With vdW-DF2, we obtain for TaCl5 adsorbed on bare Ir(111) (coverage 0.98 per nm², intact) a shortest Ta_ads–Ir_surf bond distance of 2.56 Å.